1. Cu7MgGe8O24 in P2/m: DFT (PBEsol) shear modulus 24 GPa, Young's modulus 60 GPa